SiH2(NHtBu)2 adsorbed on Ge(100)-(2×1), with one OH and one H on each dimer, and every OH on the same side of the row, coverage 0.39 per nm², reacted: split into SiC8H22N2O (with OH from the surface, unbound) and H (on Ge), 1 Si-H bond opened by HSE06-D3//r2SCAN+rVV10 (remark: not checked against measurements; other products may be lower) -> reactive adsorption energy from the gas (negative if exothermic) -1.69 eV